Simulation summary

Task: estimate the r2SCAN+rVV10 result for the (011) facet of Cd3Cs2Te4 (space group Ibam).
Answer: γ_surf 0.35 J m-2

Q: What does r2SCAN+rVV10 give for the (023) facet of BiSSe (space group Cmc21) (remark: may be polar)?
A: The γ_surf is 0.47 J m-2.

Q: What does r2SCAN give for marcasite-type N2Ru?
A: The enthalpy of formation is 0.26 eV atom⁻¹.

Task: estimate the HSE06 result for GeO4RbY (space group Pnma).
Answer: calculated smallest direct band-gap energy E_g,dir 5.22 eV

Q: What does r2SCAN give for RhTaO4 (space group Cmm2)?
A: The electronic contribution to the dielectric constant from r2SCAN is 7.59.

Q: What does r2SCAN give for AlGe2Si3Zr3 (space group Fdd2)?
A: The enthalpy of formation is -0.48 eV atom⁻¹.

Q: What does GW (G0W0@r2SCAN) give for Ba2Cd3O5 (space group C2/m) (start: r²SCAN)?
A: The calculated E_gap is 1.98 eV.

Q: What does r2SCAN give for PdRaSi (space group P213)?
A: The volume per atom is 26.3 Å³/atom.

Task: estimate the r2SCAN+rVV10 result for F25Li2Mg22N7 (space group Pmm2).
Answer: volume per atom 10.5 Å³/atom

Task: estimate the r2SCAN+U result for As6CoO24Zr4 (space group Pc).
Answer: shear modulus μ 34 GPa and Young's modulus of elasticity 79 GPa

Q: What does r2SCAN+rVV10 give for GeSi8C9 (space group P63cm)?
A: The net magnetization is 0.00 μB/atom.

Task: estimate the r2SCAN result for the (111) facet of Pt2TaW (space group I-4m2) (remark: perhaps lowered by a distortion).
Answer: γ_surf 2.23 J m-2

Q: What does LDA give for La5SeSn3 (space group P63/mcm)?
A: The shear modulus μ is 33 GPa and the Young's modulus of elasticity is 83 GPa.

Task: estimate the HSE06 result for In3Si4S3 (space group P-3m1).
Answer: calculated smallest direct band-gap energy E_g,dir 1.65 eV and calculated fundamental gap including spin–orbit effects 1.53 eV

Task: estimate the r2SCAN result for the (130) facet of Bi3GaO6 (space group Cmc21).
Answer: γ_surf 0.43 J m-2

Q: What does r2SCAN give for O6TeZn3 (space group Ia-3)?
A: The shear modulus μ is 59 GPa and the Young's modulus of elasticity is 157 GPa.

Task: estimate the r2SCAN+U result for O6VY3 (space group R-3).
Answer: ΔG(*OH) -0.11 eV, OER overpotential 1.43 V, reaction Gibbs energy ΔG of the OH-to-O step 0.37 eV and abs(ΔG_O* − ΔG_OH* − 1.6 eV) 1.23 eV

Task: estimate the r2SCAN+rVV10 result for AlC2KN4 (space group I-42d).
Answer: crystal density 2.01 g cm⁻³, signed distance to the hull of all other phases (positive above) 7 meV per atom and atomization energy per atom 5.53 eV atom⁻¹

Task: estimate the r2SCAN result for As2YZr (space group R-3m).
Answer: shear modulus μ 64 GPa and Young's modulus of elasticity 160 GPa

Task: estimate the r2SCAN result for GaIr5Ta4 (space group P2/m).
Answer: enthalpy of formation -0.59 eV atom⁻¹

Task: estimate the r2SCAN+U result for O25TiV9 (space group P1).
Answer: volume per atom 13.0 Å³/atom

Task: estimate the r2SCAN+rVV10 result for AgCa7Cl4Cu6O12 (space group P1).
Answer: volume per atom 13.6 Å³/atom

Task: estimate the r2SCANh result for Cu12Se24Si6Sr5Zr (space group C2) (remark: the magnetic order is undecided).
Answer: net magnetization 0.04 μB/atom

Task: estimate the r2SCAN result for Nb4S8Sm (space group P63/mmc).
Answer: shear modulus μ 46 GPa and Young's modulus of elasticity 114 GPa

Task: estimate the r2SCAN result for perovskite GdO3Ti.
Answer: largest atom-resolved magnetic moment 6.80 Bohr magnetons, J_s 1.19 T and energy advantage of parallel spin alignment over the best alternative arrangement -35 meV per magnetic atom
Experiment gives it a saturation moment per atom of 1.16 μB (at high field, magnetization).

Task: estimate the r2SCAN+rVV10 result for OSnSr3 (space group R-3m).
Answer: crystal density 4.83 g cm⁻³, signed distance to the hull of all other phases (positive above) 21 meV per atom and atomization energy per atom 4.13 eV atom⁻¹
In experiments on OSnSr3 (perovskite type, Pm-3m), the density is 4.78 g/cm³.

Task: estimate the r2SCAN+rVV10 result for the (221) surface of CsSnI3 (space group P4/mbm).
Answer: γ_surf 0.20 J m-2

Q: What does r2SCAN+rVV10 give for NiAu2F12 (space group R-3) (remark: the magnetic order is undecided)?
A: The net magnetization is 0.13 μB/atom.

Q: What does r2SCAN+rVV10 give for Mg32OTe31 (space group P-43m)?
A: The net magnetization is 0.00 μB/atom.

Task: estimate the r2SCAN+rVV10 result for MgV2Si21O48 (space group C2).
Answer: volume per atom 12.6 Å³/atom

Q: What does r2SCAN+rVV10 give for a neutral Va_S center in BaS2Yb (space group R-3m)?
A: The change in total cell magnetization due to one vacancy is 1.79 Bohr magnetons.

Task: estimate the r2SCAN+rVV10 result for RhSbZn (space group F-43m).
Answer: volume per atom 18.5 Å³/atom